Q: What does r2SCAN give for monoclinic Sc4In4Te3Se5 (space group Cm)?
A: The electron effective mass is 0.67 mₑ.